According to DFT-r2SCAN, Pt2Pd4B (space group Fddd) has a D(E) averaged from about 0.4 eV below to about 0.4 eV above E_F of 0.914 states/eV per atom.
At the r2SCAN+D3(BJ) level, a neutral vacancy on the S sublattice (site 4 of 4) in S8 Sn3 Ta1 (space group P2/m) (cell size N_atoms = 24) shows a D(E) averaged from about 0.4 eV below to about 0.4 eV above E_F of 0.242 states/eV per atom.